Compound, Symmetry, System, Method, Remark, Result, experiment
trigonal Al2B2P3As, P3m1, -, PET-OMat-S (machine-learned potential), -, G_VRH 55.36 GPa; modulus of elasticity (Hill average) 139.4 GPa; elastic stiffness constant C11 151.3 GPa; elastic stiffness constant C12 51.00 GPa; elastic stiffness constant C13 55.51 GPa; elastic stiffness constant C33 267.8 GPa, -
InBiCl6, P312, -, HSE06+D3, -, cell volume per atom 30 Å3/atom, -
tetragonal RbLiGa2S4, I-4, -, DFT-HSE06, -, calculated E_gap 3.5 eV, -
monoclinic Ca2Nb2O7, C2/m, -, PET-OMAD-S (machine-learned potential), without LO-TO splitting, highest optical phonon frequency at Γ 856 1/cm, -
InP, -, (110) in-plane biaxial strain of +2%, r2SCAN0, -, calculated E_gap 2.1 eV, unstrained InP (F-43m): band gap 1.29 eV (298 K)
YTa2Ga4, I4/mmm, -, DFT-PBEsol, -, formation enthalpy -0.5 eV/atom, -
monoclinic MgCd2SeSTe, Cm, -, DFT-PBEsol, doubtful, mean high-frequency relative permittivity 6.579; directionally averaged long-wavelength refractive index 2.565, -
triclinic TlHSe, P-1, -, PET-MAD-S 1.6+D3(BJ) (machine-learned potential), without LO-TO splitting, highest optical phonon frequency at Γ 4292 1/cm, -
trigonal Sn2GeSi, P3m1, (11-20) in-plane biaxial strain of -0.75%, DFT-r2SCAN, -, out-of-plane strain ε_⊥ for the (11-20) orientation 0.667 %, -
trigonal BaCaAu2P2, P-3m1, -, DFT-r2SCAN, -, cell volume per atom 23 Å3/atom, -
cubic Ni3In, Pm-3m, under uniaxial strain of -2.4% in the [001] direction, DFT-r2SCAN, -, lowest Γ-point phonon frequency excluding acoustic modes (imaginary reported as negative) 135.2 1/cm, -
hexagonal Ba2SrCl6, P-62m, -, HSE06+BSE, -, RI at 589 nm (incl. excitons) 1.963, -
CoFePt2, I-4m2, -, DFT-HSE06, not the ground state; without LO-TO splitting, highest optical phonon frequency at Γ 225 1/cm, -
hexagonal NbRu3Co2, P-6m2, -, DFT-r2SCAN, -, cell volume per atom 13 Å3/atom, -
In2Ga2SSe3, Pm, -2% biaxial strain in the (001) plane, PET-OMat-S+D3(BJ) (machine-learned potential), without LO-TO splitting, highest optical phonon frequency at Γ 299 1/cm, -
tetragonal AuGaTe2, I-42d, lattice parameters set to AuInTe2 values, rSCAN, -, calculated E_gap 0.0 eV, -
tetragonal CsKCa2As2, P4mm, -, DFT-HSE06, -, calculated E_g^dir 2.191 eV, -
tetragonal ScNbMn2, P4/mmm, -, DFT-PBEsol, -, magnetic moment 0.3 μB/atom, -
rhombohedral VPbO2, R-3m, under uniaxial strain of +2% in the [11-20] direction, DFT-PBEsol, -, magnetic moment 0.4 μB/atom, -
trigonal HfVBr6, P-31m, -, revTPSS, -, maximum local spin moment 2.398 μB, -
Sr5Mg, R32, -, DFT-HSE06, "doubtful: the average over energy may be far from the value at the Fermi level itself, and can even change the other way", DOS within ~0.2 eV of E_F 0.945 states/eV per atom, -
Hf6Nb2WIn3, Cmmm, -, DFT-HSE06, -, formation enthalpy -0.2 eV/atom, -
rhombohedral AuSn2, R-3m, -, DFT-PBEsol, -, phonon-limited basal-plane resistivity at room temperature 14.51 micro-ohm cm; c-axis electron-phonon resistivity at room temperature 18.68 micro-ohm cm; electron-phonon mass enhancement parameter λ 0.708; conduction-electron mean free path at room temperature 6.840 nm, AuSn2 (Pbca): resistivity 33.3 μΩ cm (298 K)
monoclinic NaO3, P21, at 20 GPa, mBEEF, doubtful: the cell's symmetry or starting geometry may have kept it from a lower structure, DOS within ~0.2 eV of E_F 0.525 states/eV per atom, -
trigonal CdTiSeO6, P312, -, LAK, -, formation enthalpy -1.8 eV/atom, -
tetragonal Ga2CS, I-42d, (100) in-plane biaxial strain of -1.2%, DFT (LDA), -, total energy per atom referenced to zero strain 2.717 meV atom⁻¹; avg. in-plane stress (+ = tension) -2.298 GPa, -
rhombohedral RbAcSeTe, R3m, -, DFT-r2SCAN, -, electron effective mass 0.54 m₀, -
tetragonal CaSnSe2, P4/mmm, -, DFT-PBEsol, -, G_VRH 29.49 GPa; modulus of elasticity (Hill average) 74.94 GPa; elastic stiffness constant C11 95.90 GPa; elastic stiffness constant C12 50.44 GPa; elastic stiffness constant C13 16.27 GPa; elastic stiffness constant C33 132.6 GPa, -
cubic WMnMoAl, F-43m, lattice parameters set to WMnFeAl values, DFT-r2SCAN, -, DOS within ~0.2 eV of E_F 0.522 states/eV per atom; mean carrier speed at the Fermi energy 3.741 10⁵ m/s; spin polarisation near the Fermi level -74.60 %; maximum local spin moment 1.756 μB, -
rhombohedral B6P, R-3m, at 5 GPa, DFT-PBEsol, -, electron effective mass 0.37 m₀, -
trigonal Ti3NbGa2N2, P3m1, -, DFT-r2SCAN, -, density 6.366 g/cm^3; nearest-neighbor distance averaged over all atoms 2.261 Å; lattice parameter a 3.010 Å; lattice parameter c 13.43 Å; ⟨d⟩ from the Nb site to its 3 NNs 2.192 Å, -
orthorhombic HfZr3C4, Cmmm, -, DFT-PBEsol, -, cell volume per atom 13 Å3/atom, -